DFT results

## MgCd4S5 (I-4)
r2SCAN results
hole effective mass (harmonic mean over directions): 0.445 m_e

## La2NbAsO8 (No. 119)
WC results
remark: doubtful
hole effective mass (harmonic mean over directions): 1.838 m_e

## NaAlPo2 (I4/mcm)
SCAN+rVV10 results
hole effective mass (harmonic mean over directions): 0.389 m_e

## CuCd2As2O8 (No. 2)
r2SCAN results
remark: doubtful
hole effective mass (harmonic mean over directions): 2.884 m_e

## Sc4In2GaN7 (No. 160)
BEEF-vdW results
hole effective mass (harmonic mean over directions): 0.480 m_e

## B2NP (No. 115), (001) in-plane biaxial strain of +0.8%
LAK results
hole effective mass (harmonic mean over directions): 0.298 m_e
strain energy per atom: 1.654 meV per atom
mean in-plane stress σ_∥ (positive = tensile): 3.966 GPa

## Fr2TlGaCl6 (No. 225)
PBEsol+SOC results
hole effective mass (harmonic mean over directions): 0.695 m_e
Voigt–Reuss–Hill shear modulus: 9.10 GPa
Young's modulus (Voigt–Reuss–Hill average): 24.11 GPa
elastic stiffness c11: 46.12 GPa
elastic stiffness c12: 11.49 GPa

## AgBSeS (No. 9)
r2SCAN results
hole effective mass (harmonic mean over directions): 0.732 m_e
maximum phonon frequency at Γ (simulation cell): 776.3 1/cm
enthalpy of mixing ΔH_mix from the C2/c end members AgBS2 and AgBSe2: 0.571 meV per atom

## KLi2SbSe4 (No. 121)
PBEsol results
hole effective mass (harmonic mean over directions): 1.071 m_e
Voigt–Reuss–Hill shear modulus: 11.58 GPa
Young's modulus (Voigt–Reuss–Hill average): 29.80 GPa
elastic stiffness c11: 45.57 GPa
elastic stiffness c12: 23.32 GPa
elastic stiffness c13: 15.91 GPa

## Si3CN4 (No. 6)
PBEsol+D3 results
hole effective mass (harmonic mean over directions): 0.564 m_e

## Mg2Zn4Se5Te (No. 143)
r2SCAN+SOC results
hole effective mass (harmonic mean over directions): 0.361 m_e

## gallium vanadate (No. 63)
LDA results
hole effective mass (harmonic mean over directions): 1.690 m_e
Voigt–Reuss–Hill shear modulus: 61.03 GPa
Young's modulus (Voigt–Reuss–Hill average): 154.4 GPa
ν (Hill average): 0.265
v_L (polycrystal): 6.450 km/s